Computed values

1. surface reaction CCHCHCHCC(ads) + O(ads) → CCCHCHCC(ads) + OH(ads) on Mo(321): rev-vdW-DF2 C–H distance in the transition state, breaking bond 1.60 Å, d_TS(H-O), forming bond 1.14 Å, ν_imag of the transition state (magnitude, slab frozen) 1029 1/cm, net atomic Bader charges summed over the adsorbate in the transition state -3.52 e, zero-point energy correction to the forward activation energy -0.15 eV
2. Ru(0001): cyclo[CCHCH(O)CH₂CH₂CH]* → cyclo[CCCH₂CH₂CH(O)CH]* + H*: rev-vdW-DF2 C–H distance in the transition state, breaking bond 1.59 Å, ν_imag of the transition state (magnitude, slab frozen) 815 1/cm, net atomic Bader charges summed over the adsorbate in the transition state -1.06 e, zero-point energy correction to the forward activation energy -0.15 eV
3. surface reaction CCH₂CHC(ads) + O(ads) → CCHCHC(ads) + OH(ads) on Rh(211): rev-vdW-DF2 C–H distance in the transition state, breaking bond 1.38 Å, d_TS(H-O), forming bond 1.27 Å, ν_imag of the transition state (magnitude, slab frozen) 1492 1/cm, net atomic Bader charges summed over the adsorbate in the transition state -1.10 e, zero-point energy correction to the forward activation energy -0.14 eV
4. the reaction CHCCHC* → CCHCC* + H* on Ir(211): rev-vdW-DF2 C–H distance in the transition state, breaking bond 1.50 Å, ν_imag of the transition state (magnitude, slab frozen) 922 1/cm, net atomic Bader charges summed over the adsorbate in the transition state -0.74 e, zero-point energy correction to the forward activation energy -0.15 eV
5. CH₃CH₂CH₂CH* → CH₃CH₂CH₂C* + H* on the Sc/Si-terminated ScSi(010) surface (lattice constants c < a < b): rev-vdW-DF2 C–H distance in the transition state, breaking bond 1.61 Å, ν_imag of the transition state (magnitude, slab frozen) 1020 1/cm, net atomic Bader charges summed over the adsorbate in the transition state -1.91 e, zero-point energy correction to the forward activation energy -0.13 eV
6. reaction Mo(N(CH3)2)2* → Mo(CH3NCH2)(N(CH3)2)* + H* on Si-terminated tetragonal MoSi2(112): rev-vdW-DF2 (remark: the barrier may be too low, as DFT didn't follow the whole path) C–H distance in the transition state, breaking bond 1.64 Å, ν_imag of the transition state (magnitude, slab frozen) 838 1/cm, net atomic Bader charges summed over the adsorbate in the transition state -1.00 e, zero-point energy correction to the forward activation energy -0.14 eV
7. surface reaction CH₃N(C)CH₂CHCH₂(ads) + O(ads) → CH₃N(C)CH₂CCH₂(ads) + OH(ads) on Ni(111): rev-vdW-DF2 C–H distance in the transition state, breaking bond 1.45 Å, d_TS(H-O), forming bond 1.25 Å, ν_imag of the transition state (magnitude, slab frozen) 1516 1/cm, net atomic Bader charges summed over the adsorbate in the transition state -1.22 e, zero-point energy correction to the forward activation energy -0.18 eV
8. cleavage of hydrogen from surface-bound CH₃CH, with CH₂CH and H both staying adsorbed, on C54-TiSi₂(111) terminated by silicon: rev-vdW-DF2 C–H distance in the transition state, breaking bond 1.75 Å, ν_imag of the transition state (magnitude, slab frozen) 541 1/cm, net atomic Bader charges summed over the adsorbate in the transition state -1.28 e, zero-point energy correction to the forward activation energy -0.14 eV